compound  system  method  remark  binding energy (positive if bound) relative to a free SH radical (Fermi level at mid-gap of GaN) [eV]
a Si dangling bond (backed by three N) with added SH near the interface of Si3N4 on the polar faces of GaN  1.0 Å into the amorphous Si3N4 from interface 2, the N face, (000-1), of GaN against Si3N4  hybrid DFT (HSE06)  one site in one model; the site was built around H, so may be tight; a lower structure may be missing; the passivant also bonds to other atoms; the passivant doesn't stay bonded at the defect; the defect moves or rebonds away from this site; not checked against measurements  2.64